formula & case & theory & remark & shortest bond from adsorbate Cl to surface Ta [Å] \\
\hline
Me3SiCl on pristine TaC(100) & non-dissociative adsorption, θ = 0.78 nm⁻² & rev-vdW-DF2 & at best metastable, as a reacted form is lower in r2SCAN+rVV10 & 2.83 \\